First-principles data

surface reaction Al(C2H5)3(a) → Al(C2H5)2(a) + C2H5(a) on Al-terminated Al3Ta(110) with Cl preadsorbed at 7.2 atoms nm⁻², in-plane cell area 1.4 nm²
functional: r²SCAN+rVV10//rev-vdW-DF2
remark: the same calculation in rev-vdW-DF2 missed its lab check on clean surfaces' barriers; the barrier may be far too high, as the path may not begin at the reactant's lowest pose; the surface itself rearranges; counts from the reactant's rearranged layer; the top may be too high, as its layer is in a higher form than the reactant's; may include a further rebuilding of the surface; any barrier to entering the layer is left out
energy of the transition state relative to the gas-phase reactant: -0.17 eV

bare wurtzite ZnO(10-10), etch step CH2F2(g) → CH2F (on 1 O and 1 Zn) + F (on 1 Zn), with the surface's Zn-O formed, and Zn-O parted (CH2F2 breaking its C-F bond), 1.34 nm² cell
functional: RPBE//r²SCAN+rVV10
remark: not checked against measurements
adsorption energy before reaction (negative if bound): 0.03 eV
reaction energy (from the separated reactants to the product): -0.89 eV

amorphous Ga-Zn oxide (Ga:Zn = 5:1), Ga atom (bonded to 4 O; to 5 O without the defect; 3.90 Å from the defect) at an O vacancy with one H 2.1 Å away (charge -1; as H on metal; the missing O was bonded to 3 Ga; the metals nearest to the vacant site are Ga at 1.5 Å, Ga at 1.6 Å, Ga at 2.1 Å, Ga at 3.2 Å and Zn at 3.3 Å)
functional: HSE06 on r²SCAN geometries
remark: such values missed their lab check; a learned potential made the glass; metals trap two of the electrons; the sign means little, as η is near 1
quadrupole coupling C_Q of ⁷¹Ga: -19.2 MHz

InGaZnO4 in the amorphous state, O atom (bonded to 1 In, 1 Ga and 1 Zn; 2.83 Å from the defect) at an O vacancy holding one H (charge -1; as H on metal; the missing O was bonded to 2 Ga and 1 Zn; nearest metals Ga at 1.5 Å, Ga at 1.5 Å, Zn at 2.0 Å, Zn at 3.8 Å and In at 3.8 Å)
functional: LAK on r²SCAN geometries
remark: such values missed their lab check; a learned potential made the glass; metals trap two of the electrons, and in HSE06 such forms are almost never as stable as charge +1
quadrupole coupling C_Q of ¹⁷O: 3.95 MHz

bixbyite In2O3 (space group Ia-3), Cr atom occupying an In lattice site (Cr_In), In site with C2 symmetry, neutral charge state, 3 unpaired electrons
functional: r²SCAN + T-matrix and Boltzmann transport
remark: this method missed its lab check; leaves out scattering by the defect's spin or reorientation
lattice thermal conductivity at 300 K (1e17 defects/cm³): 13.4 W/(m K)
lattice thermal conductivity at 300 K (1e18 defects/cm³): 13.4 W/(m K)
lattice thermal conductivity at 300 K (1e19 defects/cm³): 13.4 W/(m K)
lattice thermal conductivity at 300 K (1e20 defects/cm³): 12.8 W/(m K)
lattice thermal conductivity at 300 K (1e21 defects/cm³): 10.1 W/(m K)

SiH4 adsorbed on Co/Si-terminated CoSi(100) precovered with 4.3 PF3 per nm², 1.17 nm² cell
functional: optB88-vdW//rev-vdW-DF2
remark: the same calculation in rev-vdW-DF2 missed its lab check on clean surfaces; it may split as it lands
change in adsorption energy from the clean surface (positive if weaker): -0.06 eV

B-Nb2O5 (space group C2/c), Ba atom occupying a Nb lattice site (Ba_Nb)
functional: DD-RSH-CAM
transition level above valence band (-1/-3): 2.88 eV
transition level below conduction band (-1/-3): 1.94 eV

amorphous indium gallium zinc oxide with an atomic ratio of In:Ga:Zn = 3:1:2, O atom (bonded to 3 In and 1 Zn; 2.02 Å from the defect) at interstitial H (charge -1; as a hydroxyl; nearest metals Ga at 2.3 Å, In at 2.6 Å, In at 2.8 Å, In at 2.8 Å and Ga at 3.0 Å)
functional: HSE06 on r²SCAN geometries
remark: such values missed their lab check; a learned potential made the glass; it may ionize in a larger cell; metals trap two of the electrons, and in HSE06 such forms are almost never as stable as charge +1
quadrupole coupling C_Q of ¹⁷O: 3.76 MHz